Computed values

vdW-DF3-opt2 gives a neutral P vacancy in Al6PAs3Sb2 (P3m1) (48-atom cell, from the pure elements) an E_f of 3.1 eV. r2SCAN+rVV10 predicts that a neutral Ag-on-Ni antisite (next to 6 Te) in Ni2AgTe3 (P-3m1) (36-atom cell, from the pure elements) has an E_f of 0.5 eV. r²SCAN gives a neutral Ni monovacancy (site 2 of 3) in Fe4 Ni5 Pd1 (Pmmm) (vs. pure elements, 40 atoms/cell) an E_f of 2.0 eV. r2SCAN+rVV10 predicts that neutral Mn on the Zr site in Mn1 Sb2 Sc3 Zr3 (P-62m) (vs. pure elements, 27 atoms/cell) (remark: doubtful: it includes the strain energy of another functional's geometry) has an E_f of 0.1 eV. rMS-RPBEl gives a neutral Bi interstitial in CaLa2CoBi (P4/mmm) (30-atom cell, from the pure elements) (remark: doubtful: it includes the strain energy of another functional's geometry) an E_f of 1.6 eV. PET-MAD-S 1.6 (machine-learned potential) predicts that a neutral Ba monovacancy (4-fold site) in As2 Ba5 Bi1 (I4/mcm) (vs. pure elements, 32 atoms/cell) has an E_f of 1.1 eV. PBEsol predicts that a neutral Ga vacancy (10-fold site) in BaIr2PdGa4 (R-3m) (32-atom cell, from the pure elements) has an E_f of 1.6 eV. PET-OMAD-S (machine-learned potential) gives neutral W on the Se site (site 3 of 3) in S5 Se3 V1 W3 (Pm) (vs. pure elements, 24 atoms/cell) (remark: doubtful: it includes the strain energy of another functional's geometry) an E_f of 5.1 eV. PET-OMAD-S (machine-learned potential) gives a neutral native Bi interstitial in Bi1 Ca2 Sb1 (R3m) (vs. pure elements, 32 atoms/cell) an E_f of 0.5 eV. PET-OMat-S (machine-learned potential) predicts that a neutral Ir monovacancy in As1 Ir1 Te1 (P2_1/c) (vs. pure elements, 24 atoms/cell) has an E_f of 2.7 eV. MACE-MPA-0 (machine-learned potential) gives a neutral Te vacancy (next to 3 Pb and 3 Sr) in SrPb2Te3 (P-3m1) (24-atom cell, from the pure elements) an E_f of 2.5 eV. r²SCAN gives a neutral Pd monovacancy (site 8 of 8) in Ag1 Au2 Pd4 (P1) (vs. pure elements, 28 atoms/cell) an E_f of 1.2 eV. LAK predicts that a neutral F vacancy in YLuF6 (Fm-3m) (32-atom cell, from the pure elements) (remark: doubtful: it includes the strain energy of another functional's geometry) has an E_f of 7.1 eV. MS-PBEl predicts that a neutral Xe interstitial defect in Ag1 Sc2 Si2 (P4/mbm) (vs. pure elements, 30 atoms/cell) (remark: doubtful: it includes the strain energy of another functional's geometry) has an E_f of 7.2 eV. HSE06 gives a neutral vanadium monovacancy (site 1 of 2) in C5 Hf1 Ta2 V2 (R3m) (vs. pure elements, 40 atoms/cell) (remark: doubtful: it includes the strain energy of another functional's geometry) an E_f of 5.0 eV. r²SCAN predicts that a neutral Zr monovacancy in N4 Y3 Zr2 (P-3m1) (vs. pure elements, 36 atoms/cell) has an E_f of 4.7 eV. optB86b-vdW predicts that a neutral O monovacancy (4-fold site) in Ba2 Bi1 Nb1 O6 (I4/m) (vs. pure elements, 40 atoms/cell) (remark: doubtful: it includes the strain energy of another functional's geometry) has an E_f of 4.4 eV. r²SCAN gives a neutral Pu monovacancy in plutonium(III) chloride (PuCl3) (P6_3/m) (24-atom supercell, Cl-rich conditions) (remark: doubtful: it includes the strain energy of another functional's geometry) an E_f of -2.8 eV. AM05 predicts that a neutral Al monovacancy (site 2 of 4) in ordered Ga0.125Al0.875N (Fmm2) (vs. pure elements, 48 atoms/cell) (remark: doubtful: it includes the strain energy of another functional's geometry) has an E_f of 8.1 eV. HSE06 gives a neutral S monovacancy (next to 1 Ag, 1 Sc and 2 Zr) in Ag1 S4 Sc1 Zr1 (Imma) (vs. pure elements, 28 atoms/cell) (remark: doubtful: it includes the strain energy of another functional's geometry) an E_f of 3.4 eV. HSE06 gives a neutral N vacancy (site 2 of 2) in Ga4N3P (Pmn21) (32-atom cell, from the pure elements) (remark: doubtful: it includes the strain energy of another functional's geometry) an E_f of 2.8 eV. MACE-MPA-0 (machine-learned potential) gives a neutral C vacancy (next to 2 Ta) in Y2Ta2C3 (P-1) (35-atom cell, from the pure elements) an E_f of 1.7 eV. SevenNet-l3i5 (machine-learned potential) gives a neutral Mn monovacancy (4-fold site) in Mn3 S8 Y3 (R-3m) (vs. pure elements, 28 atoms/cell) (remark: not the ground state) an E_f of 2.3 eV. BEEF-vdW predicts that a neutral S monovacancy (site 7 of 8) in ordered Hg0.375Zn0.625S (Pm) (vs. pure elements, 32 atoms/cell) (remark: doubtful: it includes the strain energy of another functional's geometry) has an E_f of 1.5 eV.